Simulation summary

PFO adsorbed on Mo(110) | rev-vdW-DF2 (remark: this method missed its lab check) | ΔE_form (ref. H₂O(g), PH₃(g), HF(g), H₂(g)): -3.04 eV
thermal ALD of Ni2Si on Ni-terminated δ-Ni2Si(100) (axes b < a < c) from Ni(EtCp)2, then Si2Cl6, then H2, doses: 10 Pa for 2 s then 100 Pa for 10 s then 100 Pa for 10 s, with 5 s purges | a mean-field microkinetic model on r2SCAN+rVV10//rev-vdW-DF2 (worse than guessing on published processes) (remark: this model missed its lab check; growth from the precursor alone may be false; the model has no sink for the precursor's carbon, so any that stays limits growth; no growth of Ni2Si; that may be false, as this functional puts deposition too far uphill; not yet steady) | net GPC (Ni, 100 °C): 0.080 atoms/nm² | net GPC (Si, 100 °C): 0.040 atoms/nm² | net GPC (Ni, 300 °C): 0.0086 atoms/nm² | net GPC (Si, 300 °C): 0.017 atoms/nm²
TiN(001)/amorphous HfO₂/TiN(001) with an excess of 5.2 O atoms nm⁻², mean line of the regular O atoms 3 to 5.5 Å from the metal in the amorphous HfO2 in a stack | PBEsol ΔSCF on r2SCAN geometries (remark: one small model of the interface; the stack has a lower, rebuilt form; the oxide's binding energies are probably too high) | O 1s XPS peak position in binding energy (EF = 0, calibrated to one measured peak): 530.18 eV
free pair of neutral molybdenum and iodine atoms, lowest electronic state found, head-on collision, by centre-of-mass energy | scalar-relativistic Hartree-Fock (remark: not checked against measurements) | r_min(E = 1 eV): 2.178 Å | r_min(E = 3 eV): 2.061 Å | r_min(E = 10 eV): 1.843 Å | r_min(E = 30 eV): 1.582 Å | r_min(E = 100 eV): 1.265 Å | r_min(E = 300 eV): 0.978 Å
Pd5TlAs in P4/mmm, r2SCAN structure | r2SCAN meta-GGA | ballistic-limit conductance per cross-sectional area, current crossing the (001) plane: 0.259 ×10¹⁵ S/m² | ballistic-limit conductance per cross-sectional area, current crossing the (100) plane: 0.195 ×10¹⁵ S/m² | ballistic-limit conductance per cross-sectional area, current crossing the (110) plane: 0.210 ×10¹⁵ S/m² | ballistic-limit conductance per cross-sectional area, current crossing the (101) plane: 0.214 ×10¹⁵ S/m² | ballistic-limit conductance per cross-sectional area, current crossing the (111) plane: 0.215 ×10¹⁵ S/m²
a rearranged form of bare monoclinic HfO2(001), after replacing 11.4 O per nm² by S, 1.05 nm² cell | rev-vdW-DF2//r2SCAN+rVV10 (remark: a rebuilt layer, which a real surface needn't reach) | E_vac(modified) − E_vac(unmodified), each relative to the potential deep in the slab: 0.30 eV
clean (0001) face of Al₂O₃ in the alpha phase, C atom (bonded to H, 2 C and Ru; one of 10 alike) of intact adsorbed RuCp2, coverage 0.73 per nm² | PBEsol ΔSCF on r2SCAN+rVV10 geometries (remark: its lab check passed, but had no case like this) | C 1s binding energy (referenced to the vacuum level of the adsorbate-free surface, calibrated to one measured line): 290.44 eV
clean amorphous InGaZnO₄ surface, Cl atom (bonded to Mo, and to Zn of the surface) of intact adsorbed MoO2Cl2, coverage 0.86 per nm² | PBEsol ΔSCF on r2SCAN+rVV10 geometries (remark: its lab check passed, but had no case like this; one small patch, and a learned potential made the glass; partly dissociated, with a bond stretched by over 18%; at best metastable, as a reacted form is lower) | Cl 2p3/2 binding energy (referenced to the vacuum level of the adsorbate-free surface, calibrated to one measured line): 205.29 eV
amorphous Si₃N₄ with surface densities of 4.3 NH₂ and 4.3 NH per nm², reaction [C5H7O2]* + Ru(PhEt)(Et-chd) → [C5H7O2]Ru(PhEt)* + Et-chd (Ru(PhEt)(Et-chd) = (1-ethyl-1,4-cyclohexadiene)(ethylbenzene)ruthenium) at a full inhibitor layer of acetylacetone (enol) (bound by Hacac + NH2* → C5H7O2* + NH3; 3.4 per nm²), less one molecule per cell,, 1.16 nm² cell | r2SCAN+rVV10 (remark: not checked against measurements; its edge-sharing tetrahedra may be unusually reactive; one patch of a glass that a learned potential made; the slab has a lower form) | reaction energy between isolated reactants and isolated products: 2.15 eV
rock-salt SnP in Fm-3m | r2SCAN meta-GGA (remark: not checked against measurements) | squared intraband plasma frequency in energy units, ħ²ω_p²: 77.6 eV²
a-In–Ga–Zn–O with cation ratio In:Ga:Zn = 4:2:3, O atom (bonded to 2 In, 1 Ga and 1 Zn at 1.90 to 2.30 Å), defect-free, quenched sample 5 | HSE06 on r2SCAN geometries (remark: such values missed their lab check; a learned potential made the glass) | NQCC C_Q for ¹⁷O: -2.50 MHz
gaseous Zn(NHtBu), name: (tert-butylamido)zinc | binary-encounter-Bethe (BEB) theory on Hartree-Fock orbitals with an ωB97M-V threshold (remark: not checked against measurements) | total electron impact ionisation cross-section at 8 eV: 0.0674 Å² | total electron impact ionisation cross-section at 10 eV: 0.510 Å² | total electron impact ionisation cross-section at 12 eV: 1.09 Å² | total electron impact ionisation cross-section at 15 eV: 2.51 Å² | total electron impact ionisation cross-section at 20 eV: 5.84 Å² | total electron impact ionisation cross-section at 30 eV: 10.8 Å²